Computed values

Crystal & Symmetry & Case & Theory & Computed band gap E_g [eV] & experiment \\
\hline
PdNiBaP₄ & #119 & under uniaxial strain of -1.5% in the [100] direction, other dimensions fixed & DFT-HSE06 & 0.00 & - \\
ZnTe & P6422 & -3.6% biaxial strain in the (11-20) plane, other dimensions held & M05 & 2.19 & unstrained ZnTe (F-43m): band gap = 2.28 eV (298 K) \\